According to PBEsol, a V(Sb)^{0} center in In3As2Sb (space group P63mc, #186) (supercell of 36 atoms) (remark: doubtful: the moment doesn't fit the electron count, so bands are partly filled on this k-mesh) has a computed ε(lowest unoccupied) − ε(highest occupied) of 0.000 eV.
According to HSE06, Sn5Ge3Si4 (space group P1, #1) has a computed ε(lowest unoccupied) − ε(highest occupied) of 0.186 eV.
At the r2SCAN level, an Ir(Cd) center in stannite-type Cu2CdSiTe4 (on 1 of 4 sublattice sites) (remark: doubtful: a missing or small moment may come from starting with too little spin, or none) shows a computed ε(lowest unoccupied) − ε(highest occupied) of 0.000 eV.
At the r2SCAN level, Pd substituting for Mo in wolframite-type NiMoO4 (space group P2/c) (1 in 4) shows a computed ε(lowest unoccupied) − ε(highest occupied) of 0.000 eV.
At the CAM-B3LYP level, a Nb(Sn) center in SrLa2SnO6 (space group P21/c, #14) (on 1 of 4 sublattice sites) shows a computed ε(lowest unoccupied) − ε(highest occupied) of 4.652 eV, a M_tot per cell of 1 Bohr magnetons and a largest atomic spin magnetic moment of 0.531 Bohr magnetons.
According to r2SCAN, a Ni(Si) center in epsilon-FeSi (space group P213, #198) (on 1 of 16 sublattice sites) (remark: doubtful: the moment doesn't fit the electron count, so bands are partly filled on this k-mesh) has a computed ε(lowest unoccupied) − ε(highest occupied) of 0.000 eV.
At the HSE06 level, Mn substituting for Ge (site 2 of 2) in Ge3N4 (space group P31c) (1 in 12) shows a computed ε(lowest unoccupied) − ε(highest occupied) of 1.620 eV, a M_tot per cell of 3 Bohr magnetons and a largest atomic spin magnetic moment of 2.611 Bohr magnetons.
At the DSH level, a V(Mg)^{0} center (site 2 of 2) in Mg3Zn4O7 (space group C2, #5) (supercell of 28 atoms) shows a computed ε(lowest unoccupied) − ε(highest occupied) of 2.303 eV, a M_tot per cell of 2 Bohr magnetons and a largest atomic spin magnetic moment of 0.798 Bohr magnetons.
At the HSE06 level, an As(i)^{0} center in In6NPAs4 (space group Pm, #6) (supercell of 24 atoms) shows a computed ε(lowest unoccupied) − ε(highest occupied) of 0.000 eV.
According to HSE06, Bi substituting for Ge (site 3 of 3) in Sn2Ge3Te5 (space group R3m) (16.7% Bi) has a computed ε(lowest unoccupied) − ε(highest occupied) of 0.000 eV.
According to LDA, GaAlNP (space group Pmc21, #26) has a computed ε(lowest unoccupied) − ε(highest occupied) of 0.163 eV.
At the DD-r2SCANH level, a neutral P interstitial in In3Ga2Al3P8 (space group Pm) (32-atom cell) shows a computed ε(lowest unoccupied) − ε(highest occupied) of 0.000 eV.